DFT results

1. In3Ga2AlAs6 (Cm): r2SCAN direction-averaged hole mass mh (harmonic mean) 0.096 m₀
2. rhombohedral NbNaO3 (R3c), +0.75% uniaxial strain along [0001]: optB86b-vdW (remark: doubtful) direction-averaged hole mass mh (harmonic mean) 2.833 m₀
3. ordered Na0.5Li0.5TaSe3 (R3): LDA direction-averaged hole mass mh (harmonic mean) 0.333 m₀
4. Bi2OSCl2 (P-4m2): rev-vdW-DF2 direction-averaged hole mass mh (harmonic mean) 0.744 m₀
5. Pb2SnZrO6 (lead tin zirconium oxide) (P4/mmm): LDA (remark: doubtful) direction-averaged hole mass mh (harmonic mean) 1.631 m₀
6. PbHfO3 (lead hafnium oxide) (Amm2), -1.2% biaxial strain in the (100) plane: GLLB-SC direction-averaged hole mass mh (harmonic mean) 0.670 m₀
7. GaCaSrSbO6 (I-4): r2SCAN (remark: doubtful) direction-averaged hole mass mh (harmonic mean) 1.432 m₀
8. LuNbO4 (lutetium niobium oxide) (P-4m2): PBE direction-averaged hole mass mh (harmonic mean) 1.538 m₀
9. TaNbO5 (tantalum niobium oxide) (P2/m), +1.5% shear strain between [001] and [010]: PBEsol direction-averaged hole mass mh (harmonic mean) 1.736 m₀, energy difference ΔE with respect to the unstrained lattice -0.489 meV/atom, σ_shear 0.497 GPa
10. LiBF4 (Cmcm): PBE (remark: doubtful) direction-averaged hole mass mh (harmonic mean) 6.624 m₀
11. AlGa2NP2 (Imm2): PBEsol direction-averaged hole mass mh (harmonic mean) 0.211 m₀
12. ordered PbTi0.5Hf0.5O3 (P4/mmm), at 8 GPa: GLLB-SC direction-averaged hole mass mh (harmonic mean) 0.527 m₀